Computed values

When Ru2SbTe3 in Pm is calculated with DFT-r2SCAN, the ΔEf is -0.3 eV per atom.
We ran r2SCAN+rVV10 on LiSn(NH2)3 in P21/c and found that its ΔEf is -0.4 eV per atom.
We ran r2SCAN+rVV10 on K3PbS3 in C2/m and found that its ΔEf is -1.0 eV per atom.
We ran DFT-r2SCAN on Nb5GaB2 in I4/mcm and found that its ΔEf is -0.6 eV per atom.
When CuSnP in P-6m2 is calculated with DFT-r2SCAN, the ΔEf is 0.1 eV per atom.
We ran r2SCAN+rVV10 on Fe2TaS3 in P21/m and found that its ΔEf is -0.7 eV per atom.
We ran DFT-r2SCAN on Sr2Mg16Zn in R3m and found that its ΔEf is 0.0 eV per atom.
When rubidium copper trichloride (RbCuCl3) in C2/c is calculated with r2SCAN+U, the ΔEf is -1.4 eV per atom.
We ran DFT-r2SCAN on NiAs-type platinum monobismuthide and found that its ΔEf is -0.3 eV per atom.
We ran r2SCAN+U+rVV10 on Ga2CrCl8 in C2/m and found that its ΔEf is -1.3 eV per atom.
When CaMg3Sn2 in C2/m is calculated with DFT-r2SCAN, the ΔEf is -0.4 eV per atom.
When YFeRuP2 in I-4m2 is calculated with DFT-r2SCAN, the ΔEf is -1.0 eV per atom.